Computed values

formula, space group, system, functional, result
Ba2Be3O5, P321, -, HSE, calculated electronic band gap 4.51 eV
intermetallic Y5Pd2Cd, I4/mcm, H_i defect, r²SCAN, binding energy of a single interstitial H atom 1.21 eV; volume occupied by a single inserted H atom -0.2 Å3; change in total magnetic moment of the cell on adding one H atom -1.33 μB
lanthanum yttrium gallium oxide La2YGaO6, Cmc21, -, r²SCAN, formation energy -3.37 eV per atom
TmRh6P4, P-6, -, r²SCAN, formation energy -0.98 eV per atom
NaBiCl6, R-3, -, DD-RSH-CAM with spin-orbit coupling, calculated electronic band gap 2.81 eV
lanthanum titanium antimonide La3TiSb5, P63/mcm, -, r2SCAN+rVV10, magnetization M 0.00 Bohr magnetons per atom
"Tl-doped Cu (dilute limit, 350 °C)", -, -, VASP (PBE), solute-vacancy binding energy Eb 0.387 eV; exchange barrier Eex 0.159 eV; activation energy for solute diffusion 1.45 eV; log base 10 of the solute diffusivity in square centimeters per second -13.83
lutetium copper silicide LuCu2Si2, I4/mmm, -, GGA-PBE, mean atomic volume 15.4 Å³/atom